crystal, system, functional, remark, change in electron barrier height on polarisation reversal (pointing away from the electrode minus towards it) [eV]
wurtzite Al0.67Sc0.33N(0001) film sandwiched between two Pt(111) electrodes under short-circuit boundary conditions, "12-cation-layer monodomain film, zigzag-chain ordering of the minority cation, abrupt interfaces, face-centered cubic platinum strained to match", TASK on r2SCAN+rVV10 geometries, the same calculation in r2SCAN+rVV10 missed its lab check; includes any change in the interface's bonding, -0.35
polar Pca2_1 Hf0.5Zr0.5O2(001) slab between the (110) faces of two tungsten electrodes shorted together, "8 cation planes thick, ordered alloy, bcc W strained to fit the film, abrupt single-domain model, polarization counted from cubic fluorite, with 1/6 O added for each outermost cation at its top interface, at the top electrode", RPBE on r2SCAN+rVV10 geometries, the same calculation in r2SCAN+rVV10 missed its lab check; includes any change in the interface's bonding, -0.25
"shorted SrRuO3(001)/PbTiO3(001)/SrRuO3(001) MFM stack (tetragonal P4mm ferroelectric, RuO2 electrode termination)", "17-cation-layer film, PbO termination, biaxial epitaxial strain of -2%, SrRuO3 (cubic perovskite) strained to the film lattice, abrupt monodomain model", spin-polarized r2SCAN+rVV10 on geometries relaxed without spin, "the same calculation in r2SCAN+rVV10 missed its lab check; sensitive to spin; carriers spilled into the film in r2SCAN+rVV10, so barriers and fields reflect a pinned band edge, not the interface; includes any change in the interface's bonding", 1.67
polar Pca2_1 Hf0.5Zr0.5O2(111) slab between the (0001) faces of two ruthenium electrodes shorted together, "6 cation planes thick, ordered alloy, hcp Ru strained to fit the film, abrupt single-domain model, polarization counted from cubic fluorite, with Y in place of all the outermost cations and 1/2 O removed for each outermost cation at its top interface, at the bottom electrode", RPBE on r2SCAN+rVV10 geometries, the same calculation in r2SCAN+rVV10 missed its lab check; includes any change in the interface's bonding, -0.20